Q: What does HSE06 give for ZrTa4Nb3N8 [P3m1]?
A: The formation energy is -1.3 eV atom⁻¹.

Q: What does LDA give for ordered Ta0.75Nb1.25N3 [Pm] (remark: doubtful: it includes the strain energy of another functional's geometry)?
A: The formation energy is -1.4 eV atom⁻¹.

Q: What does SCAN give for Sc5P4O [I4] (remark: doubtful: it includes the strain energy of another functional's geometry)?
A: The formation energy is -1.9 eV atom⁻¹.

Q: What does r²SCAN+SOC give for Ag2In [Pnma] (remark: doubtful: it includes the strain energy of another functional's geometry)?
A: The formation energy is 0.0 eV atom⁻¹.

Task: estimate the HSE06 result for HgZn2S2Se [P3m1].
Answer: formation energy -0.7 eV atom⁻¹

Q: What does TM give for LaInPo2 [Amm2] (remark: doubtful: it includes the strain energy of another functional's geometry)?
A: The formation energy is -0.9 eV atom⁻¹.

Q: What does PBEsol+D3(BJ) give for an isolated sheet of Ca2SCl2 [R-3m] (1L nanosheet) (remark: doubtful: it includes the strain energy of another functional's geometry)?
A: The formation energy is -2.4 eV atom⁻¹.

Task: estimate the r²SCAN+rVV10 result for Ag2HgSiS4 [Pmn21] (remark: doubtful: it includes the strain energy of another functional's geometry).
Answer: formation energy -0.5 eV atom⁻¹